Calculated properties

crystal  theory  remark  reaction enthalpy ΔHr (298 K) [kJ/mol]
gas-phase reaction SiH2Cl2 + CH3C(O)OH → SiHCl2OC(CH3)(O) + H2  r²SCAN-D4//ωB97X-D3(BJ)  -  -87.7
bimolecular gas-phase exchange NbF5 + In(CH3)3 → Nb(CH3)F4 + In(CH3)2F  PBE0-D3(BJ)//ωB97X-D3(BJ)  not checked against measurements  37.9
gas-phase reaction TaHBr4 + H2 → TaH2Br3 + HBr  r²SCAN-D4//ωB97X-D3(BJ)  the same calculation in ωB97M-V missed its lab check on transition metals' reaction enthalpies  138.7